Calculations on the (010) surface of Al3GaP4 [Cm] (5.8 Å film) with DFT-PBE (remark: doubtful: it includes the strain energy of another functional's geometry) yield a surface energy γ of 0.82 J/m2.
With DFT-PBE, we obtain for the (100) surface of Cd3SSeTe [Imm2] (8.9 Å film) a surface energy γ of 0.24 J/m2.
Calculations on InAlN2(11-20) [P3m1] (9.9 Å film) with DFT-PBE (remark: doubtful: it includes the strain energy of another functional's geometry) yield a surface energy γ of 1.37 J/m2.
With DFT (LDA), we obtain for NbAs2(100) [C2/m] (4.1 Å film) (remark: doubtful: it includes the strain energy of another functional's geometry) a surface energy γ of 1.38 J/m2.
Calculations on h-MgO(0001) (8.5 Å film) with DFT-PBE yield a surface energy γ of 0.78 J/m2. Experimentally, MgO (Fm-3m) has a mean surface energy of 1 J/m² (298 K, in vacuum or inert gas).
With DFT-r2SCAN, we obtain for WMoO5(010) [Amm2] (7.5 Å film) (remark: doubtful: it includes the strain energy of another functional's geometry) a surface energy γ of 0.89 J/m2.
Calculations on PdSi(001) [P4/nmm] (10.1 Å film) with MACE-MPA-0 (machine-learned potential) yield a surface energy γ of 1.22 J/m2.
Calculations on the (11-20) surface of InGaAlP3 [P3m1] (7.9 Å film) with WC (remark: doubtful: it includes the strain energy of another functional's geometry) yield a surface energy γ of 0.78 J/m2.